Simulation summary

crystal	case	theory	remark	A_iso(¹⁷⁷Hf) [MHz]	dipolar ¹⁷⁷Hf hyperfine coupling constant T (A∥ = a_iso + 2T) [MHz]
m-hafnium oxide	Sc-on-Hf substitution paired with a Si-on-Hf substitution, charge 0, spin 1/2, about C1 symmetry, nucleus: Hf with 7 O at 2.02 to 2.33 Å, 3.54 Å from the atom with the most spin	DD-PBE0 on HSE06 geometries	a lower, rearranged state exists; the isotropic part lacks core polarization	-9.18	0.70